Within r²SCAN ΔSCF on r²SCAN+rVV10 geometries, a Ti atom (in Cl2Ti; bonded to 2 Cl, and to 2 O of the surface) of the adsorbed product of the step O-H* + O-TiCl3* → (O)2TiCl2* + HCl (earlier: TiCl4 binds at O-H and loses Cl as HCl) on hydroxylated anatase TiO2(001) slab with 4.7 terminally bound OH per nm² of surface (areal coverage of 0.78 per square nanometer) (remark: its lab check passed, but had no case like this; the real surface's full reconstruction is left out; the product may have lower forms; less sure for a transition metal in a compound) is found to have a Ti 2p3/2 BE shift from the substrate signal of -0.37 eV, a Ti 2p3/2 CLS in the initial-state approximation, relative to the substrate peak of -0.77 eV and a relaxation contribution to the Ti 2p3/2 chemical shift with respect to the substrate peak of 0.40 eV.
A surface Si atom (bonded to 3 Co, and to N of the adsorbate; 0.2 Å above the adsorbate-free surface's top heavy atom) beside intact adsorbed NH on CoSi2(111) without adsorbates, its outer trilayer consisting of one Co plane between two Si planes (areal coverage of 0.91 per square nanometer) was studied in r²SCAN+rVV10 (remark: a bond of the surface opens), where its length of the shortest silicon–cobalt bond equals 2.32 Å, its longest Si–Co bond length equals 2.37 Å and its silicon–nitrogen bond distance to the adsorbate equals 1.99 Å.
MeOH adsorbed on bare monoclinic WO3(001) (0.92 intact molecules per nm²) was studied in RPBE-D3//r²SCAN+rVV10, where its binding energy to the surface (negative if bound) equals -0.88 eV.
Tricarbonyl(trimethylenemethane)ruthenium adsorbed on a full inhibitor layer of dichlorodimethylsilane (bound by SiMe2Cl2 + H* → SiC2H6Cl* + HCl; 2.6 per nm²) on amorphous Si3N4 with 4.3 NH2 and 4.3 NH per nm² (1.16 nm² cell) was studied in r²SCAN+rVV10 (remark: not checked against measurements; one patch of a glass that a learned potential made; the slab has a lower form), where its energy change on adsorption of the intact molecule (negative if bound) equals -0.55 eV.
amorphous In-Ga-Zn oxide (In:Ga:Zn = 5:1:3) was studied in r²SCAN (remark: a learned potential made the glass), where its fraction of In with CN = 4 equals 1 %, its fraction of In with CN = 5 equals 45 %, its fraction of In with CN = 6 equals 54 % and its fraction of In with CN = 7 equals 0 %.
Within HSE06 (relaxed in HSE06), the V_O+H complex in a-InGaO with In:Ga = 1:2 (remark: a learned potential made the glass; not checked against measurements; leaves out levels buried in the valence band; some of its traps are shallow in r2SCAN, and may ionise in a larger cell) is found to have a site-to-site standard deviation of the filled Kohn-Sham defect level, q = -1 of 0.25 eV.
Within HSE06 on r²SCAN+rVV10 geometries, the polar Pca2₁ phase of HfO2 with 6.25 cat.% Sn ((111) thin film under -2% biaxial strain, one quasirandom Hf30Sn2O64 supercell) (remark: not checked against measurements) is found to have a computed band gap (counting any defect levels) of 5.72 eV.
Within RPBE//rev-vdW-DF2, CuF/Cu(111) (remark: the same calculation in rev-vdW-DF2 missed its lab check on binding energies) is found to have a harmonic ΔG_ads at 200 °C, 10 Pa of -0.62 eV, a harmonic ΔG_ads at 300 °C, 10 Pa of -0.38 eV and a harmonic ΔG_ads at 400 °C, 10 Pa of -0.15 eV.
Within r²SCAN, interstitial F diffusion in zinc-blende Si0.5Ge0.5 (an ordered alloy, path: the lowest for long-range travel, charge -1) (remark: not checked against measurements) is found to have an energy barrier to migration with the cell volume changed hydrostatically by -1.5% of 0.918 eV, an energy barrier to migration with the cell volume changed hydrostatically by +1.5% of 0.901 eV, an Em at -2% biaxial (001) in-plane strain, most favourable orientation of 0.851 eV, an Em at +2% biaxial (001) in-plane strain, most favourable orientation of 0.751 eV, a lowest migration barrier over all orientations with uniaxial stress along [110] giving -1% strain of 0.885 eV and a lowest migration barrier over all orientations with uniaxial stress along [110] giving +1% strain of 0.814 eV.
Within HISS + transition-state theory with r²SCAN prefactors, interstitial H in amorphous In-Ga oxide (In:Ga = 1:1) (180-atom sample no. 4) (remark: a learned potential made the glass; the activation energy is too high, to judge by measurements) is found to have a base-10 logarithm of the defect diffusivity in cm²/s at 100 °C, Fermi energy at the conduction band edge, with trapping at charge -1 of -21.0, a base-10 logarithm of the defect diffusivity in cm²/s at 200 °C, Fermi energy at the conduction band edge, with trapping at charge -1 of -16.7, a base-10 logarithm of the defect diffusivity in cm²/s at 300 °C, Fermi energy at the conduction band edge, with trapping at charge -1 of -14.0 and a base-10 logarithm of the defect diffusivity in cm²/s at 400 °C, Fermi energy at the conduction band edge, with trapping at charge -1 of -12.0.
Within r²SCAN, a Zn atom (bonded to 4 O at 1.92 to 2.03 Å) in amorphous indium gallium zinc oxide with an atomic ratio of In:Ga:Zn = 4:2:3 (defect-free, melt-quenched sample 2) (remark: such values missed their lab check; a learned potential made the glass) is found to have a QCC C_Q for Zn-67 of 17.1 MHz and a ηQ of 0.86.
The reaction O-Mo(NtBu)2(NMe2)* → O-Mo(NtBu)(NMe2)(NH)* + Me2C=CH2 (alkene elimination; following O-H* + Mo(NtBu)2(NMe2)2 → O-Mo(NtBu)2(NMe2)* + HNMe2; the grafted Mo is bonded to one O of the surface) on α-cristobalite SiO2(101) with 4.9 single silanols per nm² (1.63 nm² cell) was studied in RPBE//r²SCAN+rVV10 (remark: not checked against measurements; a lower path may exist), where its Ea from an intermediate equals 2.48 eV, its reverse activation barrier with an intermediate as starting state equals 0.78 eV and its overall activation energy, largest rise from any state to a later one, with desorption included equals 2.75 eV.
Within HSE, Zn/Mo co-doped tetragonal ZrO2 (P42/nmc) with 3.12% Zn and 3.12% Mo on the cation sites (zero pressure, one Zr30ZnMoO64 SQS) (remark: the same calculation in r2SCAN+rVV10 missed its lab check) is found to have a mean static k value at fixed strain of 50.3, a lowest eigenvalue of the clamped static dielectric tensor of 19.6, an intermediate principal clamped static permittivity ε^S of 59.5 and a highest principal static relative permittivity at constant strain of 71.9.
A C atom (in CO; bonded to O, and to O and Ir of the surface) of reacted dicobalt hexacarbonyl tert-butylacetylene (split into C10H10Co2O4 (on Ir), CO (on Ir and O) and CO2 (with O from the slab, with no bond to the surface)) on O-covered Ir(111) (0.25 ML, fcc sites, 2×2) (areal coverage of 0.98 per square nanometer) was studied in r²SCAN ΔSCF on r²SCAN+rVV10 geometries (remark: not checked against measurements; other products may be lower), where its core-level C 1s binding-energy shift (relative to C bonded to O and Co in gaseous CCTBA, after adding the adsorbate-free surface's work function) equals -1.46 eV, its initial-state part of the C 1s shift (relative to C bonded to O and Co in gaseous CCTBA, after adding the adsorbate-free surface's work function) equals 0.84 eV and its final-state (screening) part of the C 1s shift (relative to C bonded to O and Co in gaseous CCTBA, after adding the adsorbate-free surface's work function) equals -2.30 eV.
An O atom (bonded to 4 In; 2.85 Å from the defect) at an O vacancy holding one H (charge -1; as H on metal; the missing O was bonded to 3 In and 1 Ga; nearest metals In at 2.0 Å, Ga at 2.1 Å, In at 2.5 Å, In at 3.3 Å and In at 3.6 Å) in a-InGaO (In:Ga = 3:1) was studied in r²SCAN (remark: such values missed their lab check; a learned potential made the glass; it may ionize in a larger cell; metals trap two of the electrons, and in HSE06 such forms are almost never as stable as charge +1; includes a lasting rearrangement of the glass), where its oxygen-17 quadrupolar coupling C_Q equals -2.09 MHz and its ηQ equals 0.34.
[Ru(C5H7O2)(H2O)4]2+ in water (octahedral, doublet, ligand bound by 2 carbonyl O; ligand, in any protonation state: acetylacetonate) was studied in ωB97M-V/SMD//B3LYP-D4 with 12 explicit outer waters, where its net intrinsic atomic orbital charge of the outer-sphere water molecules equals 0.63 e.